Simulation summary

According to r²SCAN, stannite SnBeCu2S4 has a phonon-induced slope of Eg(T) at room temperature without thermal expansion of -0.12 meV/K, an explicit (electron-phonon) part of the zero-point shift of Eg of -56 meV and an electron-phonon renormalization of the band gap at room temperature (fixed lattice) of -71 meV. According to r²SCAN, 2-manganese tetraphosphide has a thermal expansion contribution to the band gap temperature coefficient at room temperature of -0.04 meV/K, a zero-point lattice expansion (ZPLE) contribution to the band gap ZPR of -11 meV and a lattice-expansion term of the band-gap renormalisation at room temperature of -17 meV.